Computed values

* c-Si, defect pair of a substitutional Ga atom and a substitutional Al atom, charge -1, spin 1/2, about C3v symmetry, nucleus: Si with 4 Si at 2.35 to 2.36 Å, 7.85 Å from the atom with the most spin, mean of 3 alike: DD-PBE0 on HSE06 geometries (remark: the isotropic part lacks core polarization) Si-29 contact hyperfine constant -5.24 MHz, ²⁹Si dipolar hyperfine coupling T (A∥ = a_iso + 2T) -1.36 MHz
* a-Si3N4 with 4.3 NH2/nm² and 4.3 NH/nm², reaction N-H* + Hf(MeCp)2Me(OMe) → N-Hf(MeCp)2(OMe)* + CH4 (Hf(MeCp)2Me(OMe) = methoxo(methyl)bis(methylcyclopentadienyl)hafnium), 1.16 nm² cell: rev-vdW-DF2//r²SCAN+rVV10 (remark: r2SCAN+rVV10 missed its lab check on barriers; its edge-sharing tetrahedra may be unusually reactive; one patch of a glass that a learned potential made; the slab has a lower form) barrier height measured from the adsorbed state 1.10 eV, saddle-point energy relative to the isolated reactants 0.18 eV
* C-type Y2O3, Li interstitial, with the pure elements as reservoirs: rev-vdW-DF2 with HSE06 band edges (remark: a lower state may be missing; not checked against measurements) formation energy with the Fermi level at midgap -0.83 eV, defect charge state q (EF at midgap) 1 e
* (101) surface of α-cristobalite SiO2 with 4.9 Q³ silanols/nm², band of the antisymmetric C-H stretch of CH3 bonded to C (2 modes per cell) at the reacting site after the step O-H* + Si(nPr)(OMe)3 → O-Si(nPr)(OMe)2* + MeOH, 1.6 nm² cell: rev-vdW-DF2 (remark: the product may have lower forms) d_avg of the bonds involved in the stretching mode 1.103 angstrom